{"compound": "Ag2P3", "space_group": "C2/m, No. 12", "method": "HSE", "calculated bandgap energy [eV]": 1.0}